First-principles data

We ran HSE06 hybrid DFT on AlBP2 (R3m) (at 4.5 GPa) and found that its calculated minimum direct energy gap is 2.520 eV. When Ba3 S6 Y2 (I4/mmm) is calculated with r2SCAN-L, the calculated minimum direct energy gap is 1.867 eV.